DFT results

Formula, Symmetry, Method, Result
Ti₃VAl₂, Cmmm, r2SCAN, states at the Fermi level per eV per atom of its element (Ti 3d) 0.82; states at the Fermi level per eV per atom of its element (V 3d) 1.19; states at the Fermi level per eV per atom of its element (Al 3p) 0.14
(C4H4N2)(C4H4O4), P-1, r2SCAN+rVV10, "electrons per atom (filled shells, N 2p) 3.6; band centre from the valence band top (filled shells, N 2p) -4.01 eV"